DFT results

Migration of the nitrogen interstitial in wurtzite BeO (1- charge state) was studied in CCSD(T) embedded in RPA+ (remark: this method missed its lab check), where its migration energy barrier for 3D percolation equals 1.77 eV. The (100) surface of FeSi64 in P-43m (ending in 8 Si over 8 Si, 8 Si, 8 Si, 8 Si, 8 Si and FeSi8 and, on the other side, ending in 8 Si over FeSi8) was studied in r2SCAN, where its mean surface excess energy per unit area equals 1.47 J m⁻² and its half the trace of the mean surface stress tensor (tensile positive) equals 0.8 N/m. O vacancy in α-NbO2 in I41/a (site 16f at 0.12 0.01 0.26) was studied in DD-RSH-CAM (remark: further charges may be stable; The perfect crystal gains by a distortion that a defect or a carrier set off in another calculation, so it is probably unstable at 0 K, and these numbers are for the undistorted form), where its (2+/+) double donor level above the valence band equals 0.56 eV, its (2+/+) double donor level below the conduction band equals 0.96 eV, its (+/0) donor level above the valence band equals 0.80 eV, its (+/0) donor level below the conduction band equals 0.72 eV, its (0/−) acceptor level above the valence band equals 1.32 eV and its (0/−) acceptor level below the conduction band equals 0.20 eV. Silicon dissolved at low concentration in YMg₂Cu₉ in P6₃/mmc was studied in r2SCAN (remark: it replaces Cu; with a chemical potential of -0.1 eV for the replaced atom), where its ΔH_sol (elemental solute reference) equals -0.82 eV.